{"compound": "LiS", "space_group": "P6₃/mmc, hexagonal", "system": "under biaxial strain of +4.5% in the (0001) plane", "method": "DFT-r2SCAN", "computed minimum direct energy gap [eV]": 1.768}
{"compound": "HInO", "space_group": "P1̄, triclinic", "method": "HSE06+D3(BJ)", "computed minimum direct energy gap [eV]": 1.855}
{"compound": "AsCl₂FO", "space_group": "P2₁/c, monoclinic", "method": "HSE06+D3", "computed minimum direct energy gap [eV]": 5.067}
{"compound": "AlGaSe₃", "space_group": "Cmc2₁, orthorhombic", "system": "-1% axial strain in the [001] direction", "method": "DD-RSH-CAM", "computed minimum direct energy gap [eV]": 2.140}
{"compound": "Pb₃Se₄Sn", "space_group": "C2/m, monoclinic", "system": "under an applied pressure of 1 GPa", "method": "MS0", "remark": "doubtful: the gap is so narrow that the bands may be crossed or inverted", "computed minimum direct energy gap [eV]": 0.120}
{"compound": "beta-AgAlO₂", "system": "under biaxial strain of -0.5% in the (001) plane", "method": "DFT-HSE06", "computed minimum direct energy gap [eV]": 2.651, "median optical transition energy [eV]": 10.04}
{"compound": "S₂SeTeW₂", "space_group": "P3m1, trigonal", "system": "-3% biaxial (0001) strain at constant perpendicular cell length", "method": "PBE0@PBE", "computed minimum direct energy gap [eV]": 2.527}
{"compound": "C₁₄H₆Br₂O₂", "space_group": "P1̄, triclinic", "system": "under an applied pressure of 8 GPa", "method": "r²SCAN+D3(BJ)", "computed minimum direct energy gap [eV]": 1.037}